Computed values

rSCAN run on Fr3KBr4 (Cmmm), +3% uniaxial strain along [010], other dimensions held finished: conduction-band effective mass = 0.36 m0
WC run on Ba2CrNbO6 (Fm-3m), +1.6% uniaxial strain along [111] (remark: not the ground state) finished: conduction-band effective mass = 0.56 m0
LDA run on C7H8N4S (P2_1) (remark: doubtful) finished: conduction-band effective mass = 6.42 m0
r²SCAN+D3(BJ)-ATM run on C16H14IN3S2 (P1), at 3 GPa finished: conduction-band effective mass = 2.91 m0